Simulation summary

molecular N₂ trapped interstitially in an amorphous In/Ga/Zn oxide, In:Ga:Zn = 3:1:2, at a site beside a void where it rests at charge 0 as an N2 molecule, with N bonded to no metal, and N bonded to no metal, Fermi level at the conduction band minimum, against N2 gas | DD-PBE0 (remark: a learned potential made the glass; not checked against measurements; without dispersion; one site in one model) | formation energy (charge 0): 0.18 eV
CHCH₂OH adsorbed on the Co (0001) facet | RPBE//rev-vdW-DF2 (remark: the same calculation in rev-vdW-DF2 missed its lab check) | formation energy (against CH4(g), H2O(g) and H2(g)): 3.30 eV
CHCC adsorbed on the Ir (211) facet | RPBE//rev-vdW-DF2 (remark: the same calculation in rev-vdW-DF2 missed its lab check) | formation energy (against CH4(g) and H2(g)): 4.45 eV
N on O's site in amorphous InGaZnO4 (cooled at 3 K/ps), at an O site originally bonded to Ga at 1.85 Å, Zn at 2.03 Å, Zn at 2.07 Å, Zn at 2.09 Å, Fermi level at the conduction band minimum, against ½N2 and ½O2 | HISS (remark: a learned potential made the glass; not checked against measurements, and a related check on crystals missed; one site in one model) | formation energy (charge +1): 5.95 eV | formation energy (charge -1): 3.34 eV